| formula | system | functional | remark | result |
|---|---|---|---|---|
| low-density a-InGaZnO4 model with ρ = 5.24 g·cm⁻³ | 12 O atoms (those within 4 Å of the defect) at interstitial H (charge -1; as H on metal; nearest metals Ga at 1.6 Å, Ga at 2.5 Å, In at 2.7 Å, Ga at 3.2 Å and Ga at 3.8 Å) | r²SCAN | not checked against measurements; a learned potential made the glass; usually not the lowest form at this charge; without the cell's charged background, about 0.2 eV higher per unit of positive charge | average O 1s XPS binding-energy shift (initial-state approximation, referenced to the same atoms without the defect) -0.08 eV |
| amorphous 4:1:1 indium-gallium-zinc oxide | 11 non-hydroxyl O atoms (those within 4 Å of the defect) at interstitial H (charge +1; as a hydroxyl; nearest metals In at 2.7 Å, In at 2.7 Å, In at 2.8 Å, In at 3.0 Å and In at 3.1 Å) | r²SCAN | not checked against measurements; a learned potential made the glass; the structure isn't a minimum in HSE06; includes a lasting rearrangement of the glass; without the cell's charged background, about 0.2 eV higher per unit of positive charge | average O 1s XPS binding-energy shift (initial-state approximation, referenced to the same atoms without the defect) -0.01 eV |
| a-Al2O3 on a-In3GaZn2O8 | model's 3 O atoms bonded to one Al, one In and one Zn in the amorphous In3GaZn2O8 in a stack | PBEsol on HSE06 geometries | atoms' shifts narrowly missed their lab check; one small model of the interface | mean initial-state O 1s core-level shift (CLS), referenced to the average BE inside the a-In3GaZn2O8 -0.44 eV; lowest initial-state O 1s BE shift with respect to the average line position inside the a-In3GaZn2O8 -0.73 eV; max initial-state ΔE_B(O 1s) relative to the average E_B inside the amorphous In3GaZn2O8 0.06 eV |
| HfO2/SiO2 on Si(001) (model 2) | model's 9 O atoms bonded to four Hf in the amorphous HfO2 in a stack | PBEsol on HSE06 geometries | atoms' shifts narrowly missed their lab check; one small model of the interface; includes this model's interface dipole | mean O 1s binding energy shift in the initial-state approximation with respect to the average line position within the amorphous SiO2 on top of the channel -0.13 eV; lowest oxygen 1s binding-energy shift without final-state effects, measured from the mean line position inside the amorphous SiO2 on the channel's upper surface -0.52 eV; max ΔBE_initial(O 1s) vs. the interior average of a-SiO2 on the upper channel surface 0.29 eV |
| amorphous Ga-Zn oxide (Ga:Zn = 1:1) | 10 O atoms (those within 4 Å of the defect) at an O vacancy (charge +2; the missing O was bonded to 2 Ga and 1 Zn; nearest metals Zn at 2.7 Å, Ga at 2.7 Å, Ga at 3.1 Å, Zn at 3.7 Å and Ga at 3.8 Å) | r²SCAN | not checked against measurements; a learned potential made the glass; without the cell's charged background, about 0.2 eV higher per unit of positive charge | average O 1s XPS binding-energy shift (initial-state approximation, referenced to the same atoms without the defect) 0.09 eV |
| amorphous form of Ga2O3 | 13 O atoms (those within 4 Å of the defect) at an O vacancy holding one H (charge -1; as H on metal; the missing O was bonded to 3 Ga; nearest metals Ga at 1.5 Å, Ga at 1.7 Å, Ga at 2.2 Å, Ga at 2.9 Å and Ga at 3.4 Å) | r²SCAN | not checked against measurements; a learned potential made the glass; metals trap two of the electrons, and in HSE06 such forms are almost never as stable as charge +1; includes a lasting rearrangement of the glass; without the cell's charged background, about 0.2 eV higher per unit of positive charge | average O 1s XPS binding-energy shift (initial-state approximation, referenced to the same atoms without the defect) -0.15 eV |
| amorphous In-Ga oxide (In:Ga = 1:2) | 11 non-hydroxyl O atoms (those within 4 Å of the defect) at interstitial H (charge -1; as a hydroxyl; nearest metals In at 2.4 Å, In at 2.7 Å, In at 2.7 Å, In at 2.8 Å and In at 3.0 Å) | r²SCAN | not checked against measurements; a learned potential made the glass; it may ionize in a larger cell; metals trap two of the electrons, and in HSE06 such forms are almost never as stable as charge +1; includes a lasting rearrangement of the glass; without the cell's charged background, about 0.2 eV higher per unit of positive charge | average O 1s XPS binding-energy shift (initial-state approximation, referenced to the same atoms without the defect) -0.10 eV |
| m-HfO2(010) with TiN(001) top and bottom electrodes | model's 39 O atoms bonded to four Hf in the monoclinic HfO2(010) in a stack | PBEsol on r²SCAN geometries | atoms' shifts narrowly missed their lab check; one small model of the interface; the stack has a lower, rebuilt form; the shift's zero is unsure by a few tenths of an eV | mean ΔE_B(O 1s) (initial state, relative to mean E_B at 3–5.5 Å from the metal in monoclinic HfO2(010)) 0.49 eV; min. initial-state O 1s BE shift vs. the mean line in m-HfO2(010) at 3–5.5 Å from the metal 0.11 eV; maximum O 1s BE shift without core-hole screening, w.r.t. the mean for the region of m-HfO2(010) lying 3 to 5.5 Å from the metal 1.16 eV |